crystal  symmetry  case  functional  substitution energy [eV]
ordered CsNa0.5Li0.5Te  P-4m2, no. 115  Br at the Te position, 1 in 8  HSE06  0.82